| Formula | Space group | Method | Result |
|---|---|---|---|
| Zr4ZnAg3In4 | Imm2, orthorhombic | r2SCAN meta-GGA | mean nearest-neighbour (NN) distance of zinc for a coordination number of 11 3.017 angstrom |
| BiSbNb2O8 | Cm, monoclinic | HISS | bulk elastic modulus 85 GPa |